optB88-vdW//rev-vdW-DF2 gives the reaction Ni(tmeda)Cl2(g) + 4/7 N2O(g) → Ni(s) + 6/7 tmeda(g) + 2/7 HCN(g) + 4/7 CO(g) + 4/7 N2(g) + 2 HCl(g) (tmeda: tetramethylethylenediamine) (remark: this method missed its lab check, putting depositions too far uphill) an electronic contribution to the reaction energy of 0.84 eV, a Gibbs free energy of reaction at 200 °C and 1 bar partial pressure of each gas of -1.62 eV, a Gibbs free energy of reaction at 300 °C and 1 bar partial pressure of each gas of -2.05 eV and a Gibbs free energy of reaction at 400 °C and 1 bar partial pressure of each gas of -2.48 eV.
r²SCAN predicts that Ru solute at the fcc Ir Σ5 (001) twist boundary (substituting for Ir, 1.35 solute atoms per nm²) has a nearest-neighbour Ru–Ir spacing (minimum) of 2.64 Å, a net Bader charge of the Ru solute atom of 0.40 e and an increase in normal expansion over the pure, solute-free grain boundary of -0.01 Å.
r2SCAN + defect scattering theory gives an additional atom of silicon in CoSi2 in Fm-3m (having taken the site of one Co, which it pushed off) (remark: not checked against measurements; less reliable, as a host atom has left its site) a specific residual resistivity (dilute limit) of 15.1 μΩ cm per at.%.
LAK on r2SCAN geometries predicts that a Zn atom (bonded to 3 O and 1 H; to 4 O without the defect; 1.74 Å from the defect) at an O vacancy holding two H (charge 0; as two H on metals; the missing O was bonded to 4 Zn; nearest metals Zn at 1.8 Å, Zn at 2.1 Å, Zn at 2.4 Å, Zn at 2.8 Å and Ga at 3.4 Å) in amorphous mixed oxide of indium, gallium and zinc in the atomic proportions 1:3:6 (remark: such values missed their lab check; a learned potential made the glass) has a ⁶⁷Zn C_Q of 25.1 MHz.
ωB97X-D3(BJ) predicts that the transition state of the gas-phase addition OsO4 + H2S → OsO3(OH)(SH) (singlet path) has an imag. freq. (abs. value) of 1515 1/cm and a Hirshfeld group charge Q of the atoms originating from the first reactant of -0.01 e.
ωB97M-V/SMD//B3LYP-D4 gives the H3O⁺-assisted cleavage of the Si–N bond of Si(NH2)F2-N(SiH3)2 (a Si3N4 model cluster) by H3PO4 in water (3 further explicit waters, etchant at 1 mol/L, its parts already together, associative path) (remark: this method missed its lab check; probably overstates the barrier, as another protonated group would leave first; ωB97M-V's Si-N barriers are far below those from measured etch rates) a largest free energy barrier at 25 °C measured from the reactants or any preceding minimum of 32.4 kJ/mol and a log10(k_Eyring/s⁻¹) per bond at 25 °C with 1 mol/L pre-associated etchant of 7.1.
r2SCAN+rVV10 gives a freestanding HfO2 membrane with (010) faces and 6 cation layers, derived from the polar oIII polymorph (Pca2_1) (polar axis c, with 1 × (O replaced by 2 Cl) on each face per 26 Å² cell) (remark: not checked against measurements; the bare film is only metastable) a formation energy of the Cl-substituted slab from the clean slab and HCl with loss of H2O, per O replaced by 2 Cl (negative if favourable) of -1.657 eV and an ionisation potential shift relative to the clean slab (measured from the bulk valence band maximum, averaged over the two faces) of 1.06 eV.
RPBE//r2SCAN+rVV10 predicts that the reaction O-AlH2(NEtMe2)* + H2O → O-AlH(OH)(NEtMe2)* + H2 (co-reactant's ligand exchange; following O-H* + AlH3(NEtMe2) → O-AlH2(NEtMe2)* + H2; the grafted Al is bonded to one O of the surface) on hydroxylated α-cristobalite SiO2(101) (single silanols, 4.9 OH/nm²) (1.63 nm² cell) (remark: not checked against measurements) has an energy change on reactant adsorption (adsorbed minus separated) of -0.39 eV, a reaction energy with reactants and products at infinite separation of -1.23 eV, a ΔE_rxn from separated reactants to products still adsorbed on the surface of -1.22 eV and a desorption energy of the gaseous byproduct of 0.00 eV.
ωB97M-V//r2SCAN+rVV10 gives the reaction Al* + NH3(g) → Al(NH3)* at a top Al atom (originally bonded to 6 F) on α-AlF3(01-12) at its sixfold-coordinated site (1.92 nm² cell) (remark: not checked against measurements; a state may be metastable) a reaction energy of the ligand's uptake of -1.81 eV.
harmonic transition-state theory on RPBE//rev-vdW-DF2 predicts that SiH3N(CH3)2(ads) → N(CH3)2(ads) + SiH3(ads) on NbSi2(10-12) (Si termination, Br precoverage 6.5 nm⁻²) (1.53 nm² cell) (remark: the surface itself rearranges; may be too fast, as any rise to the separated fragments isn't counted; the reactant is unbound in this method, so this means little) has a log10 of the forward rate constant in s⁻¹ at 200 °C of -21.4, a log10 of the forward rate constant in s⁻¹ at 300 °C of -16.1 and a log10 of the forward rate constant in s⁻¹ at 400 °C of -12.4.
r2SCAN+rVV10 gives the reaction H2O → OH* + H* (dissociative adsorption) on bare Ta(110) (1.23 nm² cell) a Bader net atomic charge on the reacting O atom, transition state of -1.29 e and a Bader net atomic charge on the reacting H atom, transition state of 0.35 e.
PBEsol predicts that the band of the umbrella of CH3 bonded to N (6 modes per cell) at the reacting site after the step S-H* + Hf(NMe2)4 → S-Hf(NMe2)3* + HNMe2 on Ge(100)-(2×1), with one SH and one H on each dimer, and every SH on the same side of the row (1.3 nm² cell) (remark: not checked against measurements; the product may have lower forms; rough, from few k-points) has an in-plane infrared intensity Ix + Iy per cell of 19 km/mol.
LAK on r2SCAN geometries gives diamond (space group Fd-3m) doped with 0.781 at.% substitutional tellurium on carbon sites (1.4×10²¹ atoms/cm³) (periodic array of neutral dopants, at the undoped r2SCAN lattice, site symmetry 3m, no spin-orbit coupling) (remark: not checked against measurements; another form is close in energy, and other methods may prefer it; one dopant per cell can't show mixed charge states) a no. of free carriers per dopant (host conduction or valence band) of 0.00.
HSE06 gives interstitial H (charge 0; as H on metal; nearest metals Zn at 1.7 Å, In at 2.4 Å, Zn at 2.8 Å, In at 2.9 Å and Zn at 3.1 Å) in amorphous oxide of In and Zn in the atomic ratio 1:2 (remark: not checked against measurements; a learned potential made the glass; the structure isn't a minimum in HSE06) an energy relative to the mean of the two neighbouring charge states, positive if this form is never stable, counting only the hydride at -1 of 1.97 eV.
r2SCAN on HSE06 geometries gives the (B(Si) + Cl(C)) complex in 4H-SiC in P63mc (4H polytype, charge +1, spin 1/2, on the hexagonal site of C and the quasi-cubic site of Si, about C1 symmetry, nucleus: C with 4 Si at 1.88 to 1.90 Å, 4.4 Å from the atom with the most spin) (remark: in a test radical the isotropic part was over 25% off the all-electron value) a ¹³C isotropic hyperfine parameter a_iso of 24.2 MHz and an anisotropic ¹³C HFC A_aniso (A∥ = A_iso + 2A_aniso) of 1.49 MHz.
HSE06 gives Si on Ga's site with added H near the interface of Al2O3 on GaN(0001) (6.1 Å into the GaN from interface 1, the Ga face, (0001), of GaN against Al2O3) (remark: one site in one model; the passivant doesn't stay bonded at the defect) a net spin magnetic moment in charge state +2 of 0.00 μB.
r2SCAN+rVV10 predicts that one CH4 molecule in GeS2 (amorphous) (at one cell's bottleneck, centred 2.3 Å from the nearest atom of the undisturbed glass, closest contact H to S 2.63 Å) (remark: not checked against measurements; a learned potential made the glass; the top is approximate, as no saddle converged) has an overall permeation barrier along the optimal minimum-energy path (MEP) through the glass, referenced to the isolated gas species of 0.50 eV, an overall diffusion barrier along the optimal minimum-energy path (MEP) through the glass, referenced to the lowest-energy site of 0.83 eV and a ZPE correction to the permeation barrier of 0.07 eV.
HSE06 at r2SCAN's lattice predicts that the (Be(Ga) + P(N)) complex in α-GaN (charge +1, C1 symmetry, local vibrational mode: the highest of 8) has a vibrational frequency in the harmonic approximation of 846 1/cm.
r²SCAN gives Y(Si) in α-Si3N4 in P31c (on the 6c site with 4 N neighbours at a mean 1.74 Å) a r_min(Y–N), charge state q = -3 of 2.10 Å and a displacement of Y from the lattice site in charge state -3 of 0.27 Å.
RPBE on rescaled rev-vdW-DF2 geometries gives the Si-terminated C49-TiSi2(021) surface with one Si atom 5.1 Å below it replaced by Ni (axes a < c < b) (remark: the same calculation in rev-vdW-DF2 missed its lab check on pure metals; the real surface would probably be partly covered by its own adatoms) a substitution energy E_sub (Ni from FM bulk Ni, Si to bulk Si) of 0.12 eV.
PBE0-D3(BJ)//ωB97X-D3(BJ) gives the gas-phase dissociative electron attachment e⁻ + Ti(C5Me5)H3 → Ti(C5Me5)H2 + H⁻ (remark: not checked against measurements) a thermodynamic threshold energy at 0 K of 1.74 eV.
PBEsol on r2SCAN geometries predicts that interstitial Sb in MoSi2 in I4/mmm (remark: not checked against measurements; may not be converged with the cell's size; it pushes an atom of Si off its site) has a heat of solution of Sb from bulk antimony of 7.36 eV.
RPBE predicts that a single Sb atom adsorbed at an A-type, square-microfaceted step of Cu(111) has an energy at the lower step edge relative to the terrace of -0.779 eV.
optB88-vdW//rev-vdW-DF2 predicts that CH3CC* on Si-terminated RhSi(011) (MnP prototype, b < a < c) at a preadsorbed Si coverage of 15.2 nm⁻² (1.58 nm² cell) (remark: the same calculation in rev-vdW-DF2 missed its lab check on clean surfaces) has an E_f (vs. CH4(g), H2(g)) of 3.29 eV and a coverage-induced change in adsorption energy from the clean surface (positive if weaker) of -0.37 eV.
HISS predicts that interstitial F in bixbyite In2O3 in Ia-3 (net spin 1 μB at charge 0 and 0 μB at charge -1) (remark: one vibration describes it poorly; such values missed their lab check) has an effective mode energy in charge state 0, one-dimensional 0/-1 configuration coordinate of 22 meV, a Huang–Rhys factor in charge state -1, starting from the geometry of charge state 0 of 61 and an effective mode energy in charge state -1, one-dimensional 0/-1 configuration coordinate of 27 meV.
HSE06 gives the (Ge(Al) + Zr(Al)) complex in 2H-AlN (charge +1, spin 1/2, about Cs symmetry, nucleus: Zr with 5 N at 2.04 to 2.71 Å, part of the defect and with the most spin) (remark: not checked against measurements; this charge is never the stable one) a quadrupolar coupling constant of ⁹¹Zr of -27.6 MHz and an asymmetry of the EFG tensor of 0.45.
HSE06 predicts that Cl(N) in sinoite (Si2ON2) (with the pure elements as reservoirs) (remark: not checked against measurements) has a defect formation energy of the +2 charge state for EF at the valence band edge of -0.03 eV.
rev-vdW-DF2 gives an ordered monolayer of the amine C6H7N (R-NH2 → RNH2*, R = phenyl) on uncoated rutile-phase GeO2(110) (2.8 molecules per nm², 1 per cell) (remark: not checked against measurements; sensitive to the slab's thickness) a ΔE_rxn per molecule (vs uncoated surface + gas, negative if favourable) of -1.92 eV and a reaction energy per unit area relative to the uncoated surface and gas-phase molecules (negative = favorable) of -5.4 eV/nm².
RPBE//rev-vdW-DF2 predicts that the reaction CH3CHCH2* → CH3CCH2* + H* on Al-terminated Ni2Al3(10-11) has a forward barrier Ea,fwd, referenced to the adsorbed reactant of 1.31 eV and an energy of the activated complex relative to the reactant in the gas phase of 0.37 eV.
B2GP-PLYP-D3(BJ)//ωB97X-D3(BJ) predicts that the gas-phase dissociation W(C2Me2)(CO)5 → W(CO)5 + MeC≡CMe (C2Me2: 2-butyne) (remark: not checked against measurements) has a dissociation energy at 0 K of 1.44 eV.
r²SCAN gives an O atom (bonded to 1 Ga and 2 Zn; to 2 Ga and 2 Zn without the defect; 3.27 Å from the defect) at an O vacancy holding one H (charge +1; as H on metal; the missing O was bonded to 1 Ga and 2 Zn; nearest metals Ga at 1.7 Å, Zn at 2.0 Å, Zn at 2.2 Å, Zn at 2.9 Å and Zn at 3.8 Å) in amorphous oxide of Ga and Zn in the atomic ratio 1:1 (remark: not checked against measurements; a learned potential made the glass; without the cell's charged background, about 0.2 eV higher per unit of positive charge; with the core hole its sign may differ) an O 1s binding energy shift in the initial-state approximation, relative to the O mean in the pristine film of 0.09 eV and an initial-state chemical shift of the O 1s XPS binding energy from the same atom's defect-free value of 0.23 eV.
PBEsol on rescaled r2SCAN geometries predicts that a freestanding 0.78-nm-thick (101)-oriented thin film of Ta2Si in I4/mcm (12 atomic layers, both faces Ta-terminated and cut 0.34 Å above the next Si layer) (remark: not checked against measurements) has a formation energy per atom relative to the parent bulk crystal at 0 K of 0.722 eV/atom and an energy relative to bulk, normalised to the nominal surface area (T = 0 K) of 2.85 J/m².